DFT results

DFT (PBEsol) predicts that Ru₄Si₃Ge in R3 (under uniaxial strain of +2.4% in the [1-100] direction) (remark: doubtful: the gap is so narrow that the bands may be crossed or inverted) has a theoretical Eg of 0.10 eV.